monoclinic ZrO2 (P21/c), Ti on Zr's site, charge +2, spin 1, about C1 symmetry, nucleus: O with 1 Ti at 2.11 Å and 2 Zr at 2.27 to 2.33 Å, with the most spin by r²SCAN on HSE06 geometries (remark: a lower, rearranged state exists) -> ¹⁷O C<sub>Q</sub> -12.6 MHz, spin density integrated over the atom's Voronoi cell 0.771 electrons
zircon-type hafnium(IV) silicate, V<sub>Hf</sub>, charge -1, spin 1/2, about C1 symmetry, nucleus: O with 1 Si at 1.69 Å and 1 Hf at 2.36 Å, with the most spin by r²SCAN on HSE06 geometries (remark: this charge is never the stable one) -> ¹⁷O C<sub>Q</sub> -13.0 MHz, spin density integrated over the atom's Voronoi cell 0.788 electrons
α-quartz SiO2 (P3221), P on Si's site next to interstitial H, charge -1, spin 1/2, about C1 symmetry, nucleus: O with 2 Si at 1.61 Å, 3.78 Å from the atom with the most spin by r²SCAN on HSE06 geometries (remark: this charge is never the stable one) -> ¹⁷O C<sub>Q</sub> -5.21 MHz, spin density integrated over the atom's Voronoi cell 0.015 electrons
β-Ga2O3 (C2/m), Ni on Ga's site, charge 0, spin 1/2, on the Ga site with 6 O at a mean 2.00 Å, about C1 symmetry, nucleus: O with 3 Ga at 1.88 to 2.13 Å and 1 Ni at 1.89 Å, 1.89 Å from the atom with the most spin by DD-PBE0 on HSE06 geometries (remark: the sign means little, as η is near 1) -> ¹⁷O C<sub>Q</sub> -3.47 MHz
m-hafnium(IV) oxide, Mn<sub>Hf</sub>, charge +1, spin 2, about C1 symmetry, nucleus: O with 3 Hf at 2.05 to 2.14 Å, 5.19 Å from the atom with the most spin by HSE06 hybrid DFT (remark: the ground state is unsure; the sign means little, as η is near 1) -> ¹⁷O C<sub>Q</sub> -0.72 MHz, electric field gradient asymmetry parameter 0.95
corundum (aluminum(III) oxide), (V<sub>Al</sub>–Si<sub>Al</sub>) defect complex, charge +1, spin 3/2, about C3 symmetry, nucleus: O with 4 Al at 1.85 to 2.03 Å, 2.74 Å from the atom with the most spin, mean of 3 alike by r²SCAN on HSE06 geometries (remark: the ground state is unsure) -> ¹⁷O C<sub>Q</sub> 1.69 MHz, spin density integrated over the atom's Voronoi cell 0.026 electrons
Si2N2O (Cmc21), vacancy of Si next to interstitial H, charge -2, spin 1/2, about C1 symmetry, nucleus: O with 2 Si at 1.62 to 1.63 Å, 2.7 Å from the atom with the most spin by r²SCAN on HSE06 geometries -> ¹⁷O C<sub>Q</sub> -4.99 MHz, spin density integrated over the atom's Voronoi cell 0.009 electrons
indium gallium zinc oxide (P2/m, No. 10), (O<sub>i</sub>–Al<sub>Zn</sub>) defect complex, Ga and Zn ordered in rows, charge 0, spin 1/2, about C1 symmetry, nucleus: O with 1 Al at 1.82 Å, 1 Ga at 1.82 Å, 1 O at 2.05 Å and 1 Zn at 2.24 Å, part of the defect, 2.05 Å from the atom with the most spin by HSE06 hybrid DFT (remark: this charge is never the stable one; the sign means little, as η is near 1) -> ¹⁷O C<sub>Q</sub> -5.46 MHz, electric field gradient asymmetry parameter 0.98
hafnium zirconate (Pc, No. 7), Mg<sub>Hf</sub>, polar orthorhombic phase, Hf and Zr in alternate (001) planes, charge -1, spin 1/2, about C1 symmetry, nucleus: O with 1 Mg at 2.11 Å, 1 Hf at 2.26 Å and 1 Zr at 2.28 Å, with the most spin by r²SCAN on HSE06 geometries -> ¹⁷O C<sub>Q</sub> -13.1 MHz, spin density integrated over the atom's Voronoi cell 0.774 electrons
rutile titanium(IV) oxide, (V<sub>O</sub>–Al<sub>Ti</sub>) defect complex, charge +2, spin 1/2, about C1 symmetry, nucleus: O with 1 Al at 1.92 Å and 2 Ti at 2.18 to 2.20 Å, with the most spin by r²SCAN on HSE06 geometries -> ¹⁷O C<sub>Q</sub> -12.5 MHz, spin density integrated over the atom's Voronoi cell 0.809 electrons
alpha-quartz GeO2 (P3121), B on Ge's site, charge 0, spin 1/2, about C1 symmetry, nucleus: O with 1 Ge at 1.78 Å, with the most spin by r²SCAN on HSE06 geometries -> ¹⁷O C<sub>Q</sub> -14.6 MHz, spin density integrated over the atom's Voronoi cell 0.934 electrons
wurtzite ZnO (P63mc), Mg on Zn's site next to a vacancy of Zn, charge 0, spin 1, about C1 symmetry, nucleus: O with 3 Zn at 2.00 to 2.01 Å, 3.66 Å from the atom with the most spin by r²SCAN on HSE06 geometries -> ¹⁷O C<sub>Q</sub> -6.49 MHz, spin density integrated over the atom's Voronoi cell 0.556 electrons
bixbyite In2O3 (Ia-3), vacancy of In, charge +1, spin 1, on the In site with 6 O at a mean 2.19 Å, about C1 symmetry, nucleus: O with 3 In at 2.07 to 2.13 Å, 2.98 Å from the atom with the most spin by r²SCAN on HSE06 geometries (remark: a lower, rearranged state exists; the state is in doubt) -> ¹⁷O C<sub>Q</sub> 4.41 MHz, spin density integrated over the atom's Voronoi cell 0.091 electrons
hexagonal lanthanum sesquioxide, F<sub>O</sub>, charge 0, spin 1/2, on the O site with 6 La at a mean 2.73 Å, about C3v symmetry, nucleus: O with 4 La at 2.33 to 2.46 Å, 2.46 Å from the atom with the most spin, mean of 3 alike by HSE06 hybrid DFT (remark: this charge is never the stable one; the defect's images may have set the spin's place; the sign means little, as η is near 1) -> ¹⁷O C<sub>Q</sub> 1.05 MHz, electric field gradient asymmetry parameter 0.93